First-principles data

* orthorhombic niobium tungsten silicide (NbW3Si8) (space group Immm): PET-OMat-S (machine-learned potential) mean atomic volume 14 Å³/atom
* ScTaO4 (space group Cmc21), +1.6% biaxial strain in the (100) plane: PBE mean atomic volume 13 Å³/atom
* hexagonal ruthenium germanide (RuGe) (space group P63/mmc), NiAs-type before relaxation: r2SCAN (remark: doubtful) mean Fermi speed 2.012 10⁵ m/s
* AlWMoNi (space group F-43m): LAK density of states within about 0.2 eV of the Fermi energy 0.774 states/eV per atom, mean Fermi speed 3.154 10⁵ m/s